crystal, symmetry, system, method, remark, result
the reaction Al(CH3CH(CH2)CH3)* → Al* + CH3CH(CH2)CH3* on Al/Ru-terminated RuAl(110), -, -, r2SCAN+rVV10//rev-vdW-DF2, the same calculation in rev-vdW-DF2 missed its lab check; the slab's lower magnetic state isn't used, activation energy (E_a) relative to the adsorbed reactant state 0.93 eV
a-InGaZnO (In:Ga:Zn = 1:1:4), -, "O atom (bonded to 1 In, 2 Ga and 1 Zn; 2.53 Å from the defect) at interstitial H (charge -1; as H on metal; nearest metals Zn at 1.8 Å, Ga at 1.8 Å, Zn at 2.2 Å, Zn at 2.5 Å and Zn at 2.7 Å)", r2SCAN, "not checked against measurements; a learned potential made the glass; usually not the lowest form at this charge; without the cell's charged background, about 0.2 eV higher per unit of positive charge; with the core hole its sign may differ", "O 1s BE shift (initial state only) vs. mean O BE of the defect-free film 0.53 eV; initial-state contribution to the O 1s binding energy shift, referenced to the same atom with no defect present -0.07 eV"
"thermal ALD of NiSi on Ni/Si-terminated NiSi(111) from Ni(dmap)2, then SiH2I2", -, "doses: 10 Pa for 2 s then 100 Pa for 10 s, with 5 s purges, dmap: 1-dimethylamino-2-propoxide", a mean-field microkinetic model on optB88-vdW//rev-vdW-DF2 (worse than guessing on published processes), "this model missed its lab check; the precursor already loosens a ligand as it lands; the model has no sink for the precursor's carbon, so any that stays limits growth; some by-products' volatility is assumed; saturation is unsure, as dense layers rebuild the surface; self-limited growth, with solid SiO2 favoured", net Ni atom uptake per ALD cycle at 100 °C 0.60 atoms/nm²; net Si atom uptake per ALD cycle at 100 °C 0.60 atoms/nm²; net Ni atom uptake per ALD cycle at 300 °C 0.69 atoms/nm²; net Si atom uptake per ALD cycle at 300 °C 0.70 atoms/nm²
P out-diffusion at the stepped Ru(10-15) surface, -, "θ = 1.0 P atoms nm⁻², segregation from the preferred site 2.15–4.3 Å deep to the preferred surface site", r2SCAN+rVV10 on rescaled rev-vdW-DF2 geometries, "not checked against measurements; metastable, as a structure with a displaced host atom lies over 1 eV lower; a lower route may have been missed; not the effective barrier, as the route passes a lower minimum that would trap the atom", "energy of the saddle point relative to the starting site, without zero-point energy 0.02 eV"
BPSG with an atomic ratio B:P:Si = 3:2:14 (modeled as Si28B6P4O75), -, "reaction P-O + CH3OH → P-OCH3 + H-O of one molecule with one P-O bond, for one 1.58 Å P–O bond chosen for a low-energy transition state, attacked P bonded to 4 O, leaving O bonded to 1 P and 1 Si with a bond angle of 137°", r2SCAN+rVV10, the glass is a bond-switching model; the highest of 2 saddles; the H passes by way of another atom; a higher saddle may lie on the way, theoretical electronic gap of the cell at k = 0 in the transition state (TS) 5.08 eV
RuO4 on bare wurtzite-structured ZnO(10-10), -, associative (non-dissociative) adsorption at 0.75 nm⁻², rev-vdW-DF2//r2SCAN+rVV10, "not checked against measurements; the gap nearly closes, so it's sensitive to the cell and method", adsorption energy E_ads (negative = exothermic) -0.99 eV
Si(001)/SiO2/HfO2 stack, -, "Si dangling bond (backed by two Si and one O) (charge +1; 1.0 Å into the Si from the Si/SiO2 interface at the channel's upper face; nearest its centre are Si at 0.0 Å, O at 1.6 Å and Si at 2.3 Å) in a stack", PBEsol on HSE06 geometries, atoms' shifts narrowly missed their lab check; one small model of the interface, "defect-induced Si 2p BE shift in the initial-state approximation (one atom, 0.0 Å from the defect center) 1.49 eV; defect-induced O 1s BE shift in the initial-state approximation (one atom, 1.6 Å from the defect center) 0.85 eV; average initial-state Si 2p BE shift due to the defect for 2 atoms 2.3 Å from its center 0.71 eV; defect-induced Si 2p BE shift in the initial-state approximation (one atom, 3.1 Å from the defect center) 0.38 eV; defect-induced Si 2p BE shift in the initial-state approximation (one atom, 3.2 Å from the defect center) 0.50 eV; defect-induced O 1s BE shift in the initial-state approximation (one atom, 3.3 Å from the defect center) 0.28 eV"
Pt(CH2CHCH2)2 + O → Pt(CH2CHCH2)(CH2CCH2) + OH reaction with all species adsorbed on Pt(111), -, -, harmonic transition-state theory on rev-vdW-DF2, this method missed its lab check on barriers, "log10 k_fwd (s⁻¹ per site, unit coverages) at 200 °C 1.5; log10 k_fwd (s⁻¹ per site, unit coverages) at 300 °C 3.6; log10 k_fwd (s⁻¹ per site, unit coverages) at 400 °C 5.2; log10 of the reverse rate constant in s⁻¹ at 300 °C, per site at unit coverages 3.2"
"H-saturated Si(100)-2×1 (two H per dimer, one on each Si)", -, "reaction Si-H* + Al(NMe2)3 → Si-Al(NMe2)2* + HNMe2 (ligand exchange on a hydrogen-ended surface), 1.18 nm² supercell", r2SCAN+rVV10, "its k-points omit Γ, so the gap may be too wide", vacuum-aligned lowest empty level of the slab after reaction and purge of any gaseous product -3.19 eV
Pd2Al3, P-3m1, "free-standing 1.17 nm thick (10-10) film, 10 atomic layers, both faces Al-terminated", RPBE on rescaled r2SCAN geometries, not checked against measurements, excess energy with respect to bulk at 0 K with metallic aluminum as the reference for surplus atoms 0.212 eV/atom; surface energy per nominal area at 0 K (excess atoms referenced to Al metal) 1.21 J m-2
the aqueous oxidation of the Si-Si bond of SiHF2-SiH3 (a cluster model of silicon) by H2O2 with HF, -, "3 further explicit waters, etchant at 1 mol/L, its parts already together, multistep oxidation", ωB97M-V/SMD//B3LYP-D4, this method missed its lab check, Gibbs free energy of activation ΔG‡ at 25 °C for the greatest climb from the reactants or any previously reached minimum 58.2 kJ/mol; lg(k/s⁻¹) per bond from Eyring theory at 25 °C and c(preassociated etchant) = 1 mol/L 2.6
unmodified NiAl (110) surface, -, "ordered monolayer of the phosphonic acid C8H19O3P (R-PO(OH)2 → RPO3* + H2, R = octyl), surface density 4.33 molecules per nm², 1 in each cell", r2SCAN+rVV10 on rev-vdW-DF2 geometries, not checked against measurements, energy of reaction per attached molecule starting from the unfunctionalised substrate and the gas (negative if downhill) -2.79 eV; work function of the bare surface 4.90 eV